Simulation summary

Calculations on a C atom (bonded to H, O and 2 C) of intact adsorbed AlMe2(OiPr) on β-Si3N4(0001) with 6.0 F and 6.0 NH per nm² (coverage 0.67 per nm²) with r2SCAN on r2SCAN+rVV10 geometries (remark: at best metastable, as a reacted form is lower) yield an atoms-in-molecules (AIM) charge on C in the ground state of 0.66 e, a C Bader charge (core-hole state, incl. hole charge) of -0.53 e and a Bader electrons gained by the adsorbate upon core-hole creation (overestimates the charge transfer) of 0.06.